DFT results

r²SCAN+rVV10 gives tricarbonyl(1,3-cyclohexadiene)ruthenium adsorbed on dried amorphous SiO2, with strained, exposed Si and 1.4 free OH per nm² (coverage 0.69 per nm², intact) (remark: one small patch, and a learned potential made the glass; the surface is metastable, as it has a lower form) a slab deformation energy of 0.07 eV, a molecular deformation energy on adsorption of 0.02 eV, an adsorbate-surface interaction energy E_int at the adsorbed geometry of -0.86 eV and a nonlocal correlation contribution to the adsorption energy (dispersion) of -0.51 eV.